r²SCAN predicts that tetragonal Li5AgIn2Al4Se12 (I-4) has a harmonic average of the effective mass of holes over crystal directions of 3.637 m0, a highest Gamma-point phonon wavenumber of the calculated cell of 386.2 1/cm and an Ag3InAl2Se6–Li3InAl2Se6 mixing energy (I-4 endmembers as reference) of 0.455 meV atom⁻¹.
AK13 predicts that cubic K2SrCdCl6 (Fm-3m) has a harmonic average of the effective mass of holes over crystal directions of 1.279 m0.